First-principles data

r2SCAN+U run on Sr2FeO3 in Immm finished: mean Sr on-site force constant = 124 N/m, mean Fe on-site force constant = 197 N/m, mean O on-site force constant = 125 N/m
r2SCAN run on CsRb2PdF5 in P4/mbm finished: mean Cs on-site force constant = 25 N/m, mean Rb on-site force constant = 47 N/m, mean Pd on-site force constant = 413 N/m, mean F on-site force constant = 94 N/m
r2SCAN run on B1 dysprosium arsenide finished: mean Dy on-site force constant = 120 N/m, mean As on-site force constant = 123 N/m
r2SCAN+rVV10 run on SrIrCl6 in C2/c finished: mean Sr on-site force constant = 49 N/m, mean Ir on-site force constant = 385 N/m, mean Cl on-site force constant = 98 N/m